DFT results

trigonal Ti3Ta3Al2C4 (space group P-3m1, #164); PET-OMat-S (machine-learned potential); G_Hill 126.2 GPa; E_Hill 306.0 GPa; elastic modulus C11 341.8 GPa; elastic modulus C12 88.47 GPa; elastic modulus C13 102.5 GPa; elastic modulus C33 323.1 GPa